Simulation summary

D022 VAl3 (space group I4/mmm, tetragonal) (+3% strain applied along the [110] axis) was studied in DFT-PBEsol, where its mean magnitude of the group velocity on the Fermi surface equals 2.065 10⁵ m/s, its total energy per atom referenced to zero strain equals 11.11 meV atom⁻¹ and its uniaxial normal stress (compression negative) equals 7.890 GPa.
Within DFT (LDA), trigonal TaNbC (space group P3m1, trigonal) (remark: doubtful) is found to have a mean magnitude of the group velocity on the Fermi surface of 3.132 10⁵ m/s.
Within SCAN, cubic LuIn3 (space group Pm-3m, cubic) (remark: doubtful) is found to have a mean magnitude of the group velocity on the Fermi surface of 7.638 10⁵ m/s.
Within WC, hexagonal TiZrN2 (space group P-6m2, hexagonal) (cell parameters taken from HfZrN2) (remark: doubtful) is found to have a mean magnitude of the group velocity on the Fermi surface of 3.824 10⁵ m/s.